First-principles data

180° wall between polar domains on the (10-10) plane of wurtzite Al0.500Zn0.250Hf0.250N, zigzag inversion domain boundary (IDB*), single random configuration of 216 sites; r²SCAN on r²SCAN+rVV10 geometries (remark: not checked against measurements); σDW: 167 mJ/m²; average Peierls-type barrier for one-step motion of a flat domain wall: 269 mJ/m²
LiNbO3 (space group R3c), 180° domain boundary on (11-20), the Y wall; r²SCAN+rVV10 (remark: not checked against measurements); σDW: 173.5 mJ/m²; Peierls barrier of the domain wall per unit area: 41.7 mJ/m²; zero-barrier field for rigid domain-wall motion at 0 K: 4.3 MV/cm; change in polarization across the domain wall: 165.4 μC cm⁻²; lattice expansion perpendicular to the wall plane: -2 pm; largest Bloch-like polar displacement in the wall: 0.03 Å
180° DW on (110) in o-Hf0.5Zr0.5O2 (Pca21), with the tetragonal pattern kept and the polar layers in register, cations ordered in planes that alternate along c; HSE06 on r²SCAN+rVV10 geometries (remark: not checked against measurements; the cell's two walls differ); σDW: 305.5 mJ/m²; barrier for the whole wall to move one step with oxygen crossing the cation plane: 605.7 mJ/m²